Calculated properties

atomic O on the (110) facet of CoAl terminated by both Al and Co, precovered with 6.6 AlCl per square nanometre, 0.91 nm² cell by rev-vdW-DF2 => net Bader charge on the adsorbate -1.50 e, work function change on adsorption 0.02 eV, highest harmonic wavenumber of the adsorbate 490 cm-1
O<sub>3</sub> on O-precovered Rh(211) (7.5 O/nm²), 1.07 nm² cell by rev-vdW-DF2 (remark: a stray imaginary mode, so a lower structure may lie near; an adsorbed state may be short-lived; it may split as it lands) => net Bader charge on the adsorbate -0.89 e, work function change on adsorption 0.42 eV, highest harmonic wavenumber of the adsorbate 710 cm-1
BCl3 adsorbed on TiN(111), with a full layer of F in the places of the next N, coverage 1.08 per nm², intact by r²SCAN+rVV10 (remark: an idealized termination) => net Bader charge on the adsorbate 0.02 e, work function change on adsorption 0.00 eV
PH3 adsorbed on GaAs(100)-(2×2), ending in As dimers with one H each, coverage 0.78 per nm², intact by r²SCAN+rVV10 => net Bader charge on the adsorbate 0.00 e, vacuum level shift on adsorption -0.16 eV
Al(CH<sub>3</sub>)<sub>2</sub>Cl adsorbate on an Al<sub>3</sub>Sc(111) slab with Al/Sc termination and 3.0 preadsorbed C5H5 per nm², 2.03 nm² cell by rev-vdW-DF2 (remark: the surface itself rearranges; may include a further rebuilding of the surface) => net Bader charge on the adsorbate -0.45 e, work function change on adsorption 0.23 eV, highest harmonic wavenumber of the adsorbate 3052 cm-1
SiHCl<sub>2</sub>/CO-covered tetragonal WSi<sub>2</sub>(112) (Si-terminated, 9.6 CO/nm²), 1.24 nm² cell by rev-vdW-DF2 (remark: the surface itself rearranges; the layer rearranges into a lower form than its reference; the layer has a lower arrangement that the search missed; the search may have missed a lower arrangement of the layer; may include a further rebuilding of the surface; the layer is metastable) => net Bader charge on the adsorbate 0.09 e, work function change on adsorption 0.06 eV, highest harmonic wavenumber of the adsorbate 2229 cm-1
Hf(CpH) adsorbed on Hf/N-terminated HfN(100) by rev-vdW-DF2 (remark: some starts fell apart, so it may be short-lived) => net Bader charge on the adsorbate -0.05 e, work function change on adsorption (one adsorbate per 1.03 nm²) 0.43 eV, highest harmonic wavenumber of the adsorbate 3136 cm-1
Al(N(CH3)2)3 adsorbed on Al/Ni-terminated NiAl(110) precovered with 4.3 N(CH3)2 per nm², 1.64 nm² cell by rev-vdW-DF2 (remark: the search may have missed a lower arrangement of the layer) => net Bader charge on the adsorbate 0.01 e, work function change on adsorption -0.04 eV, highest harmonic wavenumber of the adsorbate 2999 cm-1
MgCp2 adsorbed on hydroxylated rutile SnO2(110), with 4.7 terminal OH and 4.7 bridging OH per nm², coverage 0.78 per nm², intact by r²SCAN+rVV10 (remark: partly dissociated, with a bond stretched by over 18%; the gap nearly closes, so it's sensitive to the cell and method) => net Bader charge on the adsorbate 0.78 e, vacuum level shift on adsorption -0.85 eV, magnitude of the adsorbate's Hirshfeld spin moment 0.83 μB
Si2Cl6 adsorbed on Si-terminated PtSi(011) (axes b < a < c) precovered with 3.8 CH2CHCH2 per nm², 1.58 nm² cell by rev-vdW-DF2 => net Bader charge on the adsorbate -0.02 e, work function change on adsorption 0.00 eV, highest harmonic wavenumber of the adsorbate 590 cm-1
(CH3)2NNH2 adsorbate on Ru(0001) with an existing adlayer of 1.9 C5H4Me per nm², surface cell area 1.59 nm² by rev-vdW-DF2 => net Bader charge on the adsorbate 0.10 e, work function change on adsorption -0.59 eV, highest harmonic wavenumber of the adsorbate 3260 cm-1
adsorbed atomic Cl on Al/Rh-terminated, (110)-oriented RhAl predosed with O to a coverage of 8.9 × 10¹⁴ atoms/cm², 1.01 nm² cell by rev-vdW-DF2 (remark: the surface itself rearranges; may include a further rebuilding of the surface) => net Bader charge on the adsorbate -0.79 e, work function change on adsorption 0.47 eV, highest harmonic wavenumber of the adsorbate 346 cm-1
SiH3(NiPr2) adsorbed on GaN(0001), with NH2 on three in four of the top Ga atoms and NH3 on the rest, coverage 0.95 per nm², intact by r²SCAN+rVV10 (remark: the slab has an unscreened polarization field) => net Bader charge on the adsorbate -0.02 e, vacuum level shift on adsorption 0.43 eV
cyclo[C(CH3)(SiI)CHCHCHCH] adsorbed on Si-terminated HfSi(210) (axes b < c < a) by rev-vdW-DF2 (remark: some starts fell apart, so it may be short-lived) => net Bader charge on the adsorbate -0.64 e, work function change on adsorption (one adsorbate per 1.07 nm²) -0.25 eV, highest harmonic wavenumber of the adsorbate 3127 cm-1
SiMe3(NHSiMe3) adsorbed on bare Al(111), coverage 0.91 per nm², intact by r²SCAN+rVV10 (remark: some Bader basins are ill defined) => net Bader charge on the adsorbate -0.09 e
RhCl3 adsorbed on Si-terminated MnP-type RhSi(011) (axes b < a < c) precovered with 7.6 CH3 per nm², 1.58 nm² cell by rev-vdW-DF2 (remark: the layer rearranges into a higher form than its reference, and a lower one may exist; the search may have missed a lower arrangement of the layer) => net Bader charge on the adsorbate -1.29 e, work function change on adsorption 0.69 eV, highest harmonic wavenumber of the adsorbate 315 cm-1
MoCl<sub>5</sub>/CH<sub>3</sub>-covered tetragonal MoSi<sub>2</sub>(112) (Si-terminated, 6.5 CH<sub>3</sub>/nm²), 1.24 nm² cell by rev-vdW-DF2 (remark: the surface itself rearranges; includes a transfer of charge that depends on the cell, and is probably overstated; it may split as it lands; the layer has a lower arrangement that the search missed; may include a further rebuilding of the surface) => net Bader charge on the adsorbate -0.66 e, work function change on adsorption 1.61 eV, highest harmonic wavenumber of the adsorbate 403 cm-1
SiH<sub>2</sub>Cl<sub>2</sub> adsorbed on the CH<sub>3</sub>-precovered Si-terminated NbSi<sub>2</sub>(10-12) surface (7.8 CH<sub>3</sub>/nm²), 1.53 nm² cell by rev-vdW-DF2 (remark: the surface itself rearranges; it may split as it lands; may include a further rebuilding of the surface) => net Bader charge on the adsorbate 0.00 e, work function change on adsorption -0.13 eV, highest harmonic wavenumber of the adsorbate 2216 cm-1
H* on Si-terminated Mo<sub>3</sub>Si(110) with C preadsorbed at a coverage of 8.9 nm⁻², 1.35 nm² cell by rev-vdW-DF2 (remark: the surface itself rearranges; may include a further rebuilding of the surface) => net Bader charge on the adsorbate -0.63 e, work function change on adsorption 0.02 eV, highest harmonic wavenumber of the adsorbate 2069 cm-1
acetic acid adsorbed on fluorinated anatase TiO2(001), with 4.7 terminal F per nm², coverage 0.78 per nm², intact by r²SCAN+rVV10 (remark: the real surface's reconstruction is left out) => net Bader charge on the adsorbate 0.14 e, vacuum level shift on adsorption -1.09 eV
CH<sub>3</sub>CCHC(CH<sub>2</sub>)O surface species on a Ni<sub>2</sub>Al<sub>3</sub>(10-11) slab with aluminum termination by rev-vdW-DF2 => net Bader charge on the adsorbate -3.13 e, work function change on adsorption (one adsorbate per 1.21 nm²) -0.23 eV, highest harmonic wavenumber of the adsorbate 3056 cm-1
OCFO adsorbed on Ir(100) by rev-vdW-DF2 => net Bader charge on the adsorbate -0.53 e, work function change on adsorption (one adsorbate per 1.19 nm²) 0.03 eV, highest harmonic wavenumber of the adsorbate 1549 cm-1
BH3 adsorbed on Mo(321) precovered with 1.8 acac per nm², 1.67 nm² cell, acac: acetylacetonate by rev-vdW-DF2 (remark: the layer has a lower arrangement that the search missed) => net Bader charge on the adsorbate -0.87 e, work function change on adsorption -0.01 eV, highest harmonic wavenumber of the adsorbate 1880 cm-1
Al(C<sub>2</sub>H<sub>5</sub>)<sub>3</sub>* on Al/Ir-terminated IrAl(110) precovered with 2.9 CH<sub>2</sub>CHCH<sub>2</sub>/nm², 1.02 nm² cell by rev-vdW-DF2 (remark: an adsorbed state may be short-lived; it may split as it lands) => net Bader charge on the adsorbate -0.12 e, work function change on adsorption 0.61 eV, highest harmonic wavenumber of the adsorbate 2992 cm-1
Ti(NMe2)4 (TDMAT) adsorbed on the pristine Pt(111) surface, coverage 0.94 per nm², intact by r²SCAN+rVV10 (remark: the program warned about an electronic state) => net Bader charge on the adsorbate 0.55 e, work function change on adsorption -2.39 eV
SiH<sub>3</sub>N(CH<sub>3</sub>)<sub>2</sub> adsorbed on the CH<sub>3</sub>-precovered, Si-terminated C54-TiSi<sub>2</sub>(111) surface (8.8 CH<sub>3</sub>/nm²), 1.36 nm² cell by rev-vdW-DF2 (remark: the surface itself rearranges; an adsorbed state may be short-lived; it may split as it lands; may include a further rebuilding of the surface) => net Bader charge on the adsorbate 0.01 e, work function change on adsorption -0.15 eV, highest harmonic wavenumber of the adsorbate 3007 cm-1
CH<sub>2</sub>CHCH on δ-Ni<sub>2</sub>Si(100) in the b < a < c setting, Ni-terminated, precovered with SiCl (8.6 nm⁻²), 1.05 nm² cell by rev-vdW-DF2 (remark: the surface itself rearranges; the layer rearranges into a higher form than its reference, and a lower one may exist; the layer has a lower arrangement that the search missed) => net Bader charge on the adsorbate -0.82 e, work function change on adsorption -0.22 eV, highest harmonic wavenumber of the adsorbate 3164 cm-1
Ru(C6H6)(chd) adsorbed on Al-terminated RuAl(100) precovered with 1.2 chd per nm², 1.61 nm² cell, chd: 1,3-cyclohexadiene by rev-vdW-DF2 => net Bader charge on the adsorbate -0.07 e, work function change on adsorption -0.08 eV, highest harmonic wavenumber of the adsorbate 3092 cm-1
Si-terminated IrSi(011) (axes b < a < c) with 10.2 F per nm² preadsorbed plus adsorbed atomic H, 1.57 nm² cell by rev-vdW-DF2 (remark: the surface itself rearranges; the layer rearranges into a lower form than its reference; an adsorbed state may be short-lived; the layer has a lower arrangement that the search missed; the search may have missed a lower arrangement of the layer; may include a further rebuilding of the surface) => net Bader charge on the adsorbate -0.01 e, work function change on adsorption -0.03 eV, highest harmonic wavenumber of the adsorbate 2159 cm-1
SiH2Cl adsorbed on Co/Si-terminated CoSi(100) precovered with 3.2 Me-amd per nm², 1.56 nm² cell, Me-amd: N,N'-dimethylacetamidinate by rev-vdW-DF2 (remark: the layer has a lower arrangement that the search missed) => net Bader charge on the adsorbate -0.28 e, work function change on adsorption 0.56 eV, highest harmonic wavenumber of the adsorbate 2043 cm-1
CH<sub>3</sub>C(CH<sub>2</sub>)(CH<sub>3</sub>)N adsorbed on the Si-terminated TaSi<sub>2</sub>(10-12) surface precovered with 15.7 Si atoms/nm², 1.53 nm² cell by rev-vdW-DF2 (remark: the layer rearranges into a lower form than its reference; the layer has a lower arrangement that the search missed; the layer is metastable) => net Bader charge on the adsorbate -2.06 e, work function change on adsorption -0.36 eV, highest harmonic wavenumber of the adsorbate 3018 cm-1
CH<sub>3</sub>CH<sub>2</sub>CH on the (001) face of Al/Cu-terminated η2-CuAl in the b < c < a setting by rev-vdW-DF2 => net Bader charge on the adsorbate -1.30 e, work function change on adsorption (one adsorbate per 1.23 nm²) 0.08 eV, highest harmonic wavenumber of the adsorbate 2997 cm-1